First-principles data

Task: estimate the r2SCAN result for polar Pca2₁ HfO2 containing Ca on 3.12% of cation sites together with compensating O-site vacancies on 1.56% of O sites ((111) film, in-plane biaxial strain +2%, a single quasi-random Hf31CaO63 configuration) (remark: not checked against measurements).
Answer: lattice constant a 5.300 Å, lattice constant b 5.076 Å and lattice constant c 5.109 Å

Task: estimate the r2SCAN+rVV10 result for rock salt AlN with Lu on 50% of the cation sites (stress-free, one quasi-random Al24Lu24N48 cell) (remark: not checked against measurements).
Answer: lattice constant a 4.460 Å

Q: What does LDA give for polar Pca2₁ ZrO2 containing In on 6.25% of cation sites together with compensating O-site vacancies on 1.56% of O sites (zero stress, one Zr30In2O63 special quasirandom structure (SQS)) (remark: not checked against measurements)?
A: The lattice constant a is 5.212 Å, the lattice constant b is 5.025 Å and the lattice constant c is 5.050 Å.

Task: estimate the r2SCAN result for GaN in the NaCl (B1) structure containing 8.33% magnesium and 8.33% hafnium on the metal sites (zero stress, one Ga40Mg4Hf4N48 special quasirandom structure (SQS)) (remark: not checked against measurements).
Answer: lattice constant a 4.267 Å